Simulation summary

DFT (r2SCAN) predicts that orthorhombic ScHfGa4 [Immm] has a mean Bader basin volume (Sc) of 11.6 Å³, a mean Bader basin volume (Hf) of 16.1 Å³ and a mean Bader basin volume (Ga) of 18.8 Å³.

DFT (r2SCAN) gives tetragonal SrCuZnGe2 [I-4m2] a mean Bader basin volume (Sr) of 18.2 Å³, a mean Bader basin volume (Cu) of 16.1 Å³, a mean Bader basin volume (Zn) of 15.7 Å³ and a mean Bader basin volume (Ge) of 22.9 Å³.

DFT (r2SCAN) gives orthorhombic Zr2TiRh2In3 [Amm2] a mean Bader basin volume (Zr) of 14.6 Å³, a mean Bader basin volume (Ti) of 11.4 Å³, a mean Bader basin volume (Rh) of 22.1 Å³ and a mean Bader basin volume (In) of 23.1 Å³.

DFT (r2SCAN) predicts that Hf5C4O [C2/m] has a mean Bader basin volume (Hf) of 11.3 Å³, a mean Bader basin volume (C) of 13.9 Å³ and a mean Bader basin volume (O) of 11.8 Å³.

DFT (r2SCAN) predicts that La3Au2In4 [C2/m] has a mean Bader basin volume (La) of 24.0 Å³, a mean Bader basin volume (Au) of 30.7 Å³ and a mean Bader basin volume (In) of 27.1 Å³.

DFT (r2SCAN) gives hexagonal NbMnIr6 [P-6m2] a mean Bader basin volume (Nb) of 10.9 Å³, a mean Bader basin volume (Mn) of 9.2 Å³ and a mean Bader basin volume (Ir) of 15.9 Å³.

DFT (r2SCAN) predicts that orthorhombic Ag7Au2In2Sn [Imm2] has a mean Bader basin volume (Ag) of 18.0 Å³, a mean Bader basin volume (Au) of 21.9 Å³, a mean Bader basin volume (In) of 17.8 Å³ and a mean Bader basin volume (Sn) of 20.3 Å³.

DFT (r2SCAN) gives CaAg6Al4 [P-6m2] a mean Bader basin volume (Ca) of 15.1 Å³, a mean Bader basin volume (Ag) of 23.3 Å³ and a mean Bader basin volume (Al) of 12.4 Å³.

DFT (r2SCAN) predicts that Sc4NiRh2Au [R-3m] has a mean Bader basin volume (Sc) of 10.5 Å³, a mean Bader basin volume (Ni) of 19.6 Å³, a mean Bader basin volume (Rh) of 24.7 Å³ and a mean Bader basin volume (Au) of 25.6 Å³.

DFT (r2SCAN) gives orthorhombic W3CoB4 [Pmm2] a mean Bader basin volume (W) of 12.6 Å³, a mean Bader basin volume (Co) of 9.4 Å³ and a mean Bader basin volume (B) of 7.7 Å³.

DFT (r2SCAN) gives monoclinic InGa3Al [C2/m] a mean Bader basin volume (In) of 25.2 Å³, a mean Bader basin volume (Ga) of 20.5 Å³ and a mean Bader basin volume (Al) of 13.8 Å³.

DFT (r2SCAN) gives orthorhombic Ti6BiSb [Amm2] a mean Bader basin volume (Ti) of 14.5 Å³, a mean Bader basin volume (Bi) of 29.6 Å³ and a mean Bader basin volume (Sb) of 29.3 Å³.

r2SCAN+rVV10 gives monoclinic Cs2Ag2PuTe4 [C2/m] a mean Bader basin volume (Cs) of 38.7 Å³, a mean Bader basin volume (Ag) of 22.3 Å³, a mean Bader basin volume (Pu) of 22.2 Å³ and a mean Bader basin volume (Te) of 42.7 Å³.

DFT (r2SCAN) predicts that orthorhombic SrLaCuS3 [Pnma] has a mean Bader basin volume (Sr) of 18.4 Å³, a mean Bader basin volume (La) of 20.7 Å³, a mean Bader basin volume (Cu) of 13.6 Å³ and a mean Bader basin volume (S) of 27.3 Å³.

DFT (r2SCAN) gives cubic Ca4Al6O12Te [I-43m] a mean Bader basin volume (Ca) of 14.2 Å³, a mean Bader basin volume (Al) of 3.5 Å³, a mean Bader basin volume (O) of 19.8 Å³ and a mean Bader basin volume (Te) of 69.2 Å³.

DFT (r2SCAN) predicts that monoclinic V4Cr2Ga3N3 [C2/c] has a mean Bader basin volume (V) of 9.5 Å³, a mean Bader basin volume (Cr) of 10.3 Å³, a mean Bader basin volume (Ga) of 17.4 Å³ and a mean Bader basin volume (N) of 9.7 Å³.

DFT (r2SCAN) predicts that monoclinic CuNb(PO4)2 [P21/m] has a mean Bader basin volume (Cu) of 12.4 Å³, a mean Bader basin volume (Nb) of 9.8 Å³, a mean Bader basin volume (P) of 2.8 Å³ and a mean Bader basin volume (O) of 15.2 Å³.

r2SCAN+rVV10 gives tetragonal TlPa2S5 [I4/mcm] a mean Bader basin volume (Tl) of 27.8 Å³, a mean Bader basin volume (Pa) of 18.3 Å³ and a mean Bader basin volume (S) of 25.5 Å³.

DFT (r2SCAN) predicts that cubic Rb2NaIrO6 [Fm-3m] has a mean Bader basin volume (Rb) of 22.5 Å³, a mean Bader basin volume (Na) of 8.1 Å³, a mean Bader basin volume (Ir) of 9.1 Å³ and a mean Bader basin volume (O) of 14.6 Å³.

r2SCAN+rVV10 gives monoclinic C18H14N2S4 [P21/c] a mean Bader basin volume (C) of 10.1 Å³, a mean Bader basin volume (H) of 6.7 Å³, a mean Bader basin volume (N) of 10.8 Å³ and a mean Bader basin volume (S) of 26.7 Å³.

DFT (r2SCAN) gives cubic Y2Pd2O7 [Fd-3m] a mean Bader basin volume (Y) of 11.9 Å³, a mean Bader basin volume (Pd) of 11.4 Å³ and a mean Bader basin volume (O) of 12.0 Å³.

DFT (r2SCAN) gives monoclinic Pd6ZnAs2 [C2/m] a mean Bader basin volume (Pd) of 16.0 Å³, a mean Bader basin volume (Zn) of 10.7 Å³ and a mean Bader basin volume (As) of 14.6 Å³.

DFT (r2SCAN) gives tetragonal YPdZnGe2 [I-4m2] a mean Bader basin volume (Y) of 16.1 Å³, a mean Bader basin volume (Pd) of 19.9 Å³, a mean Bader basin volume (Zn) of 13.8 Å³ and a mean Bader basin volume (Ge) of 20.0 Å³.

r2SCAN+rVV10 gives C8H16FeN4Na2O4S2 [P21/c] a mean Bader basin volume (Na) of 8.9 Å³, a mean Bader basin volume (Fe) of 8.3 Å³, a mean Bader basin volume (C) of 10.0 Å³, a mean Bader basin volume (O) of 19.3 Å³, a mean Bader basin volume (N) of 21.0 Å³ and a mean Bader basin volume (H) of 5.0 Å³.